crystal & system & functional & remark & Fermi level position below the valence band maximum [eV] & Fermi level position below the conduction band minimum [eV] \\
\hline
P-doped ZnTe (F-43m, 6.25% of Te sites substituted, 1.1×10²¹ cm⁻³) & periodic array of neutral dopants, at the undoped r2SCAN+rVV10 lattice, no spin-orbit coupling & TASK on r²SCAN geometries & not checked against measurements & 0.245 & 2.827 \\
calcium-doped InAs (F-43m) with a dopant concentration of 5.6×10²⁰ atoms/cm³ (3.12% of the indium replaced) & periodic array of neutral dopants, at the undoped r2SCAN+rVV10 lattice, no spin-orbit coupling & TASK on r²SCAN geometries & not checked against measurements & 0.162 & 0.926 \\
Cu-doped ZnTe (F-43m, 6.25% of Zn sites substituted, 1.1×10²¹ cm⁻³) & periodic array of neutral dopants, at the undoped r2SCAN+rVV10 lattice, no spin-orbit coupling & TASK on r²SCAN geometries & not checked against measurements & 0.194 & 2.651 \\
Cd-doped AlSb (F-43m, 6.25% of Al sites substituted, 1.1×10²¹ cm⁻³) & periodic array of neutral dopants, at the undoped r2SCAN+rVV10 lattice, no spin-orbit coupling & HSE06 on r²SCAN geometries & not checked against measurements & 0.246 & 1.898 \\